Simulation summary

| formula | symmetry | case | theory | mean nearest-neighbour (NN) spacing [Å] | vertical distance between the film's topmost and bottommost nuclei [Å] | shortest interatomic distance [Å] |
|---|---|---|---|---|---|---|
| sinoite (N$_2$OSi$_2$) | - | (010) facet, film thickness 8.3 Å | GGA-PBE | 1.655 | 6.997 | 1.613 |
| AlAs$_2$In$_2$Sb | Imm2 | (010) facet, film thickness 8.6 Å | GGA-PBEsol | 2.594 | 7.153 | 2.509 |
| MoNTi | I4$_1$md | (110) facet, film thickness 7.4 Å | GGA-PBEsol | 1.975 | 5.983 | 1.851 |
| Cu$_5$Mn | P2/m | (001) facet, film thickness 19.0 Å | GGA-PBE | 2.574 | 16.97 | 2.562 |
| PtSn4-type IrSn$_4$ | - | (001) facet, film thickness 12.6 Å | GGA-PBEsol | 2.668 | 11.48 | 2.577 |
| NaSn2As2 | R-3m | (11-20) surface, 8.1 Å film | GGA-PBE | 2.747 | 6.555 | 2.650 |
| SiTi | Cmmm | (010) facet, film thickness 6.2 Å | r²SCAN | 2.639 | 4.146 | 2.638 |
| rutile-type O$_2$Zr | P4$_2$/mnm | (001) facet, film thickness 8.1 Å | GGA-PBEsol | 2.006 | 6.428 | 1.954 |
| Al$_2$O$_3$ | R3m | (11$\bar{2}$0) facet, film thickness 9.1 Å | r²SCAN | 1.794 | 8.616 | 1.697 |
| AlSb | Cmcm | (100) facet, film thickness 8.2 Å | GGA-PBEsol | 2.745 | 5.801 | 2.719 |
| NaMgF3 | Pnma | (001) surface, 5.4 Å film | r²SCAN | 1.989 | 4.530 | 1.893 |
| L1₁-ordered CuPt | - | (11$\bar{2}$0) facet, film thickness 8.1 Å | GGA-PBEsol | 2.571 | 6.610 | 2.547 |